First-principles data

Task: estimate the HSE result for LaRaLiCl6 (space group P3, trigonal).
Answer: computed VBM–CBM gap 6.03 eV

Task: estimate the HSE result for AlNa2BS4 (space group C2/c, monoclinic).
Answer: computed VBM–CBM gap 4.00 eV